First-principles data

GFN1-xTB (tight binding) run on AlGaAs2 (space group P3m1) finished: atomic volume = 22.8 Å³ per atom
DFT-PBEsol run on indium gallium antimonide (In3Ga2Sb5) (space group C2, #5) finished: bulk elastic modulus = 46 GPa